First-principles data

At the r2SCAN on HSE06 geometries level, Zn on Sn's site next to interstitial H in rutile SnO2 (space group P42/mnm) (charge 0, spin 1/2, about C1 symmetry, nucleus: Sn with 6 O at 1.99 to 2.16 Å, 2.16 Å from the atom with the most spin) shows a Voronoi atomic spin population ρ of -0.007 electrons. According to optB88-vdW//rev-vdW-DF2, the reaction Mo((CH3)3CN)2Cl2* + Al* → Mo((CH3)3CN)2Cl* + AlCl* on Mo(110) precovered with 14.3 Al per nm² (in-plane cell area 1.75 nm²) (remark: the same calculation in rev-vdW-DF2 missed its lab check on clean surfaces' barriers; the clean surface was searched harder than the layer; the clean surface's cell may differ in width; the clean surface's value is doubtful) has a transition-state destabilization relative to the clean surface, both energies referenced to the gas (positive = less stable) of 3.06 eV. According to DFT-r2SCAN, an O atom (bonded to 2 In and 1 Ga; 2.69 Å from the defect) at an O vacancy holding one H (charge -1; as H on metal; the missing O was bonded to 2 In and 2 Ga; nearest metals Ga at 1.9 Å, In at 2.1 Å, In at 2.2 Å, Ga at 2.3 Å and Ga at 3.6 Å) in amorphous In-Ga-O with In:Ga = 1:1 (remark: such values missed their lab check; a learned potential made the glass; metals trap two of the electrons, and in HSE06 such forms are almost never as stable as charge +1; the sign means little, as η is near 1) has a C_Q(¹⁷O) of 3.65 MHz and an EFG tensor asymmetry of 0.91. According to r2SCAN+rVV10, SiF₄ on α-cristobalite SiO₂ (101) with 4.9 F per square nanometre (non-dissociative adsorption, θ = 0.61 nm⁻²) has a Bader charge on the adsorbate (net, positive for electron loss) of -0.01 e and an E_vac(after adsorption) − E_vac(before adsorption) of -0.03 eV. According to DFT-r2SCAN, a Ga atom (bonded to 4 O at 1.79 to 2.00 Å) in amorphous In-Ga-O with In:Ga = 1:5 (sample 4, generated by quenching, no defect introduced) (remark: such values missed their lab check; a learned potential made the glass) has a ⁷¹Ga quadrupole coupling constant (C_Q) of -26.7 MHz and an EFG tensor asymmetry of 0.73. According to RPBE on r2SCAN geometries, one impact of a neutral 25 eV Xe atom on initially adsorbate-free p(2×2) asymmetric-dimer Si(100) slab with F added at an areal density of 13.5 nm⁻² (impinging normally, impact parameters 0.72 Å (F, 1.0 Å above the top) and 1.81 Å (Si, 0.2 Å below the top), slab 0 K, at the peak-force instant for the projectile) (remark: not checked against measurements; one trajectory, not a mean) has a potential energy referenced to the undisturbed surface and a distant projectile of 5.77 eV. At the DFT-r2SCAN level, an In atom (bonded to 5 O and 1 H; to 5 O without the defect; 2.25 Å from the defect) at interstitial H (charge -1; as H on metal; nearest metals Ga at 1.7 Å, In at 2.3 Å, Ga at 2.9 Å, Ga at 3.2 Å and In at 3.3 Å) in amorphous In-Ga-O with In:Ga = 3:1 (remark: not checked against measurements; a learned potential made the glass; usually not the lowest form at this charge; without the cell's charged background, about 0.2 eV higher per unit of positive charge; with the core hole its sign may differ) shows an In 1s BE shift (initial state only) vs. mean In BE of the defect-free film of 0.07 eV and an initial-state indium 1s core-electron binding energy minus that of the same atom without the defect of 0.10 eV. At the HSE06-D3(BJ)//r2SCAN+rVV10 level, the ligand transfer F* + HCl → Cl* + HF, which hands Cl to a top Al atom (originally bonded to 5 F) on 5-fold site of α-AlF₃(011̄2) (surface area of 1.92 nm² per cell) (remark: not checked against measurements; the ligand ends on another atom) shows a net reaction energy including product desorption, relative to the separated reactants of 0.25 eV. According to LAK on r2SCAN geometries, an In atom (with a share of the trapped electrons; neighbours O at 2.09, 2.12, 2.27 and 2.38 Å; nearest metal In at 3.05 Å; 1.94 Å from the defect) at an O vacancy holding one H (charge -1; as H on metal; the missing O was bonded to 4 In; nearest metals In at 1.9 Å, In at 2.2 Å, In at 2.4 Å, In at 2.4 Å and In at 3.4 Å) in amorphous In2O3 (remark: such values missed their lab check, which had only other elements; a learned potential made the glass; it may ionize in a larger cell; metals trap two of the electrons, and in HSE06 such forms are almost never as stable as charge +1; includes a lasting rearrangement of the glass; the sign means little, as η is near 1) has a ¹¹⁵In NQCC (C_Q) of -178 MHz and an EFG tensor asymmetry of 0.95. According to DFT-r2SCAN, a Zn atom (bonded to 4 O; 3.53 Å from the defect) at interstitial H (charge +1; as a hydroxyl; nearest metals Zn at 2.4 Å, Zn at 2.4 Å, Zn at 2.5 Å, Zn at 2.5 Å and Zn at 2.7 Å) in amorphous Ga-Zn-O with Ga:Zn = 1:5 (remark: not checked against measurements; a learned potential made the glass; without the cell's charged background, about 0.2 eV higher per unit of positive charge; with the core hole its sign may differ) has a Zn 1s BE shift (initial state only) vs. mean Zn BE of the defect-free film of 0.16 eV and an initial-state zinc 1s core-electron binding energy minus that of the same atom without the defect of 0.47 eV. At the rev-vdW-DF2 level, CH₃CH₂O adsorbed on Ru(0001) with an Cl precoverage of 5.9 nm⁻² (in-plane cell area 1.02 nm²) shows a Bader charge on the adsorbate (net) of -0.42 e, an adsorbate-induced work function change of -0.40 eV and a largest harmonic frequency of the adsorbed species of 3039 cm-1. At the DD-PBE0 on HSE06 geometries level, a niobium substitutional on aluminum in α-aluminum(III) oxide (charge 0, spin 1, about C3 symmetry, nucleus: O with 3 Al at 1.84 to 2.01 Å and 1 Nb at 2.12 Å, 2.12 Å from the atom with the most spin, mean of 3 alike) shows a ¹⁷O isotropic hyperfine coupling constant of -1.07 MHz, a ¹⁷O dipolar hyperfine coupling T (A∥ = a_iso + 2T) of -1.27 MHz, an electric quadrupole interaction constant eQV_zz/h of O-17 of 2.64 MHz and a Voronoi atomic spin population ρ of 0.044 electrons.